DFT results

PET-OMAD-S (machine-learned potential) predicts that RhAuCu4 [Pmmm] (-1.5% biaxial strain in the (001) plane) has a ΔE vs. the undeformed cell of 3.349 meV atom⁻¹ and a direction-averaged in-plane stress σ$_{ip}$ (positive for tension) of -2.862 GPa.